rhombohedral GaInMgO4 in R3m by r²SCAN (remark: doubtful) → hole eff. mass (directional harmonic avg.) 2.794 m0
triclinic C10H4Cl2N2S in P-1, at 3 GPa by rVV10 (remark: doubtful) → electron band mass 1.56 m0